Simulation summary

zinc telluride (ZnTe) in R3m, #160; r2SCAN meta-GGA; ΔE_f -0.57 eV/atom; vs experiment: ZnTe (F-43m): formation enthalpy -117.57 kJ/mol
Sr2Bi in I4/mmm; vdW-DF (remark: doubtful: it includes the strain energy of another functional's geometry); ΔE_f -0.90 eV/atom